* HZO (Pc, No. 7), Al(Hf)-V(O) complex, polar orthorhombic phase, Hf and Zr in alternate (001) planes, charge 0, spin 1/2, on the O site with 2 Hf and 2 Zr at a mean 2.19 Å, about C1 symmetry, nucleus: Zr with 6 O at 2.03 to 2.26 Å, 3.52 Å from the atom with the most spin: r2SCAN on HSE06 geometries (remark: not checked against measurements) quadrupole interaction constant eQV_zz/h for zirconium-91 -52.9 MHz
* monoclinic ZrO2 (P21/c), interstitial C, charge +1, spin 1/2, about C1 symmetry, nucleus: Zr with 7 O at 2.04 to 2.26 Å, 3.02 Å from the atom with the most spin: DD-PBE0 on HSE06 geometries (remark: this charge is never the stable one) quadrupole interaction constant eQV_zz/h for zirconium-91 -15.8 MHz, Voronoi atomic spin population ρ 0.017 electrons